Computed values

manganese rhodium arsenide MnRhAs (space group P63mc), (11-20) facet, 4.0 Å slab by r2SCAN -> workfunction 4.3 eV
TaSn2 (space group P6222), (0001) surface, 4.9 Å film by optPBE-vdW -> workfunction 4.3 eV
calcium platinum silicide CaPtSi (space group P213), (001) facet, 6.3 Å slab by rMS-RPBEl -> workfunction 3.6 eV
Ag5Al3 (space group R3m), (11-20) surface, 7.3 Å film by r2SCAN+D3(BJ)-ATM -> workfunction 4.3 eV
CuAl5 (space group P4/mmm), (101) surface, 8.2 Å film by PBEsol -> workfunction 3.9 eV
Zr2ZnAl (space group I4/mmm), (100) surface, 10.7 Å film by r2SCAN -> workfunction 3.8 eV
Zr6VGa2 (space group P-62m), (10-10) surface, 13.0 Å film by HSE06 -> workfunction 3.6 eV
InSn (space group Pmmn), (001) surface, 20.1 Å film by PBEsol -> workfunction 4.0 eV